DFT results

When interstitial Na at the I2 stacking fault on (0001) in indium mononitride (P6_3mc, no. 186) (q = +1) is calculated with r2SCAN, the Q_Bader(Na), lowest-energy fault site is 0.78 e, the d_min(Na–X) at the minimum-energy site in the fault, X = any neighbouring atom is 2.162 Å, the sodium Bader net charge away from the fault (bulk-like site) is 0.80 e and the shortest bond length of Na in the bulk-like region away from the fault is 2.282 Å.

We ran RPBE//r2SCAN+rVV10 on the reaction Zr(CH3COO)* + CH3COOH(g) → Zr(CH3COO)2* + H* (on O) at a top Zr atom (originally bonded to 6 O) on pristine monoclinic ZrO2(-111) (periodic surface cell, 1.33 nm² in area) (remark: not checked against measurements; a state may be metastable) and found that its reaction energy of the ligand uptake step is -0.49 eV.

We ran r2SCAN on elemental rhodium (Fm-3m, no. 225) (remark: not checked against measurements) and found that its area-normalized bulk ballistic conductance G_bal/A along [100] at 300 K is 2.38 ×10¹⁵ S/m².

When an adlayer of Me-amd on Al-terminated θ-CuAl2(001) (1.83 nm² cell, Me-amd: N,N'-dimethylacetamidinate) is calculated with RPBE//rev-vdW-DF2 (remark: not checked against measurements), the integral formation energy per adsorbate at 3.8 nm⁻² coverage, vs. CH4(g), NH3(g) and H2(g) is 5.41 eV.

When the reaction PC4H11O3* + PC4H10O3* → P2C8H19O5* + H2O* at a full inhibitor layer of butylphosphonic acid (bound by BuPO3H2 → PC4H10O3* + ½ H2; 5.7 per nm²) on clean Ru(0001) (1.57 nm² of surface per supercell) is calculated with r2SCAN+rVV10 (remark: this method missed its lab check on layers' densities and losses; other bonds change too; the products may lie far above their lowest places), the ΔE_r (products adsorbed on the surface) is 0.98 eV.

When wurtzite GaN with Ca on 4.17% of the cation sites and Ti on 4.17% of the cation sites (stress-free, one quasi-random Ga44Ca2Ti2N48 cell, single domain) is calculated with r2SCAN+rVV10 (remark: this method missed its lab check), the piezoelectric charge constant d33 is 3.5 pm/V, the piezoelectric charge constant d31 is -1.7 pm/V, the piezoelectric charge constant d15 is -3.4 pm/V and the clamped-film piezoelectric coefficient d33,f along c is 2.48 pm/V.

When the Si-terminated C49-TiSi2(021) slab (cell edges a < c < b) with adsorbed SiCl3OCH(CH3)2 is calculated with r2SCAN+rVV10//rev-vdW-DF2 (remark: the same calculation in rev-vdW-DF2 missed its lab check on binding energies), the harmonic-oscillator adsorption free energy at 10 Pa, 200 °C is 0.76 eV, the harmonic-oscillator adsorption free energy at 10 Pa, 300 °C is 1.02 eV and the harmonic-oscillator adsorption free energy at 10 Pa, 400 °C is 1.27 eV.

When the gas-phase reaction GaCl2(NiPr2) → GaCl2 + NiPr2 is calculated with CCSD(T)//PBE0-D3(BJ) (remark: not checked against measurements), the ΔH_diss(298 K) of the bond is 321.4 kJ/mol.

We ran HSE06 on r2SCAN geometries on an extra Rh atom in hydrogenated amorphous silicon nitride (SiN:H) with 20% H (charge +1, mean over cells) (remark: not checked against measurements; the glass is a bond-switching model; a lower path may be missing; a saddle is unconfirmed) and found that its diffusion barrier for 10 Å of travel starting at the global-minimum site is 3.08 eV.

When a surface Hf atom (bonded to 6 O, and to Cl of the adsorbate; 1.2 Å below the adsorbate-free surface's top heavy atom; one of 2 alike) beside the adsorbed product of the step HfCl3* → HfCl2* + Cl* (earlier: HfCl4 dissociates at its bond to Cl) on bare (-111) surface of monoclinic HfO2 (adsorbed at an areal density of 0.76/nm²) is calculated with r2SCAN+rVV10 (remark: the product may have lower forms), the smallest bond length d(Hf–O) is 2.02 Å, the longest Hf-O bond distance is 2.32 Å and the length of the Hf-Cl bond to the adsorbed species is 2.70 Å.

When Mo(CO)6 adsorbed on a full inhibitor layer of (dimethylamino)trimethylsilane (bound by SiMe3(NMe2) + H* → SiC3H9* + C2H7N; 2.8 per nm²), less one molecule per cell, on non-crystalline SiO2 with 4.1 surface OH groups per square nanometer (1.45 nm² of surface per supercell) is calculated with rev-vdW-DF2//r2SCAN+rVV10 (remark: not checked against measurements; one patch of a glass that a learned potential made; the slab has a lower form), the molecular E_ads, negative for exothermic adsorption is -0.50 eV.

When the reaction Zn* + F* + CF3COOH(g) → Zn(CF3COO)* + HF(g) at a top Zn atom (originally bonded to 4 F and 1 O) on fluorinated wz-ZnO(10-10), 11.9 F nm⁻² (periodic surface cell, 1.34 nm² in area) is calculated with r2SCAN+rVV10 (remark: not checked against measurements; the surface is metastable, as it has a lower form), the reaction energy of the ligand uptake step is -0.34 eV.

When the formation of Rh(SiH2Cl)Cl2(PF3)2 from RhCl(PF3)2 and SiH2Cl2 by gas-phase oxidative addition is calculated with ωB97X-D3(BJ) (remark: a species has a lower, rearranged form), the Si···Cl distance for the cleaved bond in the product is 2.57 Å, the Mayer bond order of the broken Si-Cl bond in the product is 0.34, the length of the newly formed Rh–Si bond in the product is 2.32 Å, the Mayer bond order of the product's new rhodium–silicon bond is 0.83, the length of the newly formed Rh–Cl bond in the product is 2.32 Å and the Mayer bond order of the product's new rhodium–chlorine bond is 0.80.

When gaseous pyrimidine is calculated with ωB97M-V//ωB97X-D3(BJ), the N 2p character of the orbital vacated on vertical ionization is 78 %, the C 2p character of the orbital vacated on vertical ionization is 8 %, the N 2s character of the orbital vacated on vertical ionization is 6 %, the H 1s character of the orbital vacated on vertical ionization is 5 % and the root-mean-square orbital radius r_rms of the electron removed by vertical ionization is 1.8 Å.

When CHNH(ads) → CNH(ads) + H(ads) on Si-terminated tetragonal WSi2(112) is calculated with RPBE//rev-vdW-DF2 (remark: the surface itself rearranges; the barrier may be too low, as DFT didn't follow the whole path), the forward barrier E_a,fwd, referenced to the adsorbed reactant is 1.16 eV.

When gaseous nPrSH⁻ (doublet, in loosely held pieces, anion of: 1-propanethiol) is calculated with ωB97X-D3(BJ) (remark: the ion is at best metastable), the zero-point energy E_ZP is 2.604 eV.

When an O atom (bonded to 3 In; 3.81 Å from the defect) at an O vacancy holding one H (charge +1; as H on metal; the missing O was bonded to 4 In; nearest metals In at 2.2 Å, In at 2.3 Å, In at 2.5 Å, In at 2.7 Å and Zn at 2.9 Å) in In-Zn-O in the amorphous phase (In:Zn at. ratio 5:1) is calculated with LAK on r2SCAN geometries (remark: such values missed their lab check; a learned potential made the glass), the ¹⁷O quadrupolar coupling constant C_Q is 4.99 MHz.

We ran LAK on r2SCAN geometries on an O atom (bonded to 1 In, 1 Ga and 1 Zn; 3.75 Å from the defect) at interstitial H (charge +1; as a hydroxyl; nearest metals Ga at 2.5 Å, Zn at 2.5 Å, Zn at 2.5 Å, Zn at 2.6 Å and Ga at 3.0 Å) in amorphous InGaZnO4 (a-InGaZnO4) (remark: such values missed their lab check; a learned potential made the glass) and found that its ¹⁷O quadrupolar coupling constant C_Q is -2.45 MHz.

We ran PBEsol on N-substituted O site in an a-Ta2O5 stack with TiN(001) electrodes on both sides and 5.2 more O per square nanometre (2.0 angstrom from the electrode's outer atomic plane at interface no. 1, bonding partners 1 Ta and 1 Ti, 8.6×10¹³ per square centimetre) (remark: one site in one model; only its sign was checked against measurements) and found that its ΔSBH for electrons (positive = increase in effective work function) is 0.08 eV.

We ran r2SCAN+rVV10 on a surface Ta atom (bonded to 5 N, and to C of the adsorbate; 0.6 Å below the adsorbate-free surface's top heavy atom; one of 3 alike) beside intact adsorbed aniline on adsorbate-free cubic-phase TaN(100) with structural distortion (adsorbed at an areal density of 0.65/nm²) (remark: the thin slab distorts; the surface is metastable, as it has a lower form) and found that its smallest bond length d(Ta–N) is 2.19 Å, its longest Ta-N bond distance is 2.24 Å and its length of the Ta-C bond to the adsorbed species is 2.37 Å.

We ran PBEsol on rutile TiO2 with 6 Ti replaced by Ge in a supercell of 8 formula units (one quasi-random structure, cell and atomic positions fully optimized) (remark: not checked against measurements) and found that its energy with respect to 0.25 rutile TiO2 + 0.75 rutile GeO2 is 68.3 meV per formula unit.

We ran HSE06 + transition-state theory with a kT/h prefactor on an N vacancy near the interface of Al2O3 on GaN(0001) (4.1 Å into the GaN from interface 1, the Ga face, (0001), of GaN against Al2O3, total charge +2, reaction: H in the N vacancy → the vacancy + H on a nearby anion) (remark: one path at one site in one model; the products have a lower arrangement; not checked against measurements) and found that its zero-point-corrected log10 of the reverse reaction rate in s⁻¹ at 125 °C is 1.9 and its zero-point-corrected log10 of the reverse reaction rate in s⁻¹ at 400 °C is 6.7.

We ran r2SCAN on Nb on Al's site at the antiphase boundary on (112) in NiAl (Pm-3m) (with a shift of 1/2[11-1]) (remark: not checked against measurements) and found that its ΔE_seg (site adjacent to the fault plane, nearest position, negative = segregation favored) is -0.454 eV.

We ran r2SCAN with HSE06 band edges on the point defect Al_{i} in B20 ruthenium monosilicide (using elemental reference phases for the atomic chemical potentials) (remark: an unsure finite-size correction; a lower state may be missing; not checked against measurements) and found that its energy of defect formation with the Fermi level at the gap centre is 4.06 eV and its most stable charge state with the Fermi level at midgap is 2 e.